Crystal; Symmetry; Method; Average intralayer effective mass of electrons at the r²SCAN level [m₀]
GaISe; Pmn21; derived from a calculation of effective masses (r²SCAN on HSE06+D3's structure, without spin-orbit coupling); 0.24
HgIn2Se4; C2/m; derived from a calculation of effective masses (r²SCAN on HSE06+D3's structure, without spin-orbit coupling); 0.10
Cd5Cl10S4Zr2; P-3m1; derived from a calculation of effective masses (r²SCAN on HSE06+D3's structure, without spin-orbit coupling); 0.64
InOI; Pca21; DFT (r2SCAN); 0.30